Calculations on Hf2Au3(100) surface (space group P4/nmm) (slab thickness = 8.8 Å) with HSE06 hybrid DFT yield a density of states within about 0.2 eV of the Fermi energy of 0.354 states/eV per atom.